DFT results

Na2CuTaSe4 in P-42m by HSE06 => computed Eg^dir 3.03 eV, calculated density 3.40 g/cm3, energy relative to competing phases -1 meV/atom
MnCoB in Fmmm by r2SCAN => magnetic moment 0.63 μ_B/atom
Lu2SbO3Br3 in P-3m1 by HSE06 => computed bandgap energy 2.50 eV
Mn2VO4 in P41 by r²SCAN+U => heat of formation -2.23 eV atom⁻¹
Sc2OsCu(110) slab in Fm-3m by r2SCAN => surface energy γ 1.72 J m⁻²
MgZrF6 in Fm-3m by PBE0 => computed bandgap energy 10.02 eV
AlCr(BO3)2 in R-3 by PBE0 => electronic band gap at the PBE0 level 5.77 eV
KIBr2 in Pa-3 by r2SCAN => magnetic moment 0.00 μ_B/atom